Calculated properties

Bi_6 cluster on β-Si₃N₄(101̄0) with 4.5 NH₂ and 4.5 NH groups per nm², unreacted with the surface / r2SCAN+rVV10 (remark: this method missed its lab check) / total energy difference, heaped or upright configuration minus flat-lying configuration: -1.80 eV
Pt(111)-supported Pd4 cluster, unreacted with the surface / RPBE (remark: the same calculation in r2SCAN+rVV10 missed its lab check) / total energy difference, heaped or upright configuration minus flat-lying configuration: 0.86 eV
Rh(111)-supported Nb4 cluster, unreacted with the surface / DFT (PBEsol) (remark: the same calculation in r2SCAN+rVV10 missed its lab check) / total energy difference, heaped or upright configuration minus flat-lying configuration: 1.37 eV
Ag_3/SiO₂(101) (α-cristobalite, 2.4 OSiMe3 nm⁻², 2.4 OH nm⁻²), unreacted with the surface / r2SCAN+rVV10 (remark: this method missed its lab check; may include a change of the surface itself; an atom lies within the surface; the flat form isn't level) / total energy difference, heaped or upright configuration minus flat-lying configuration: -0.14 eV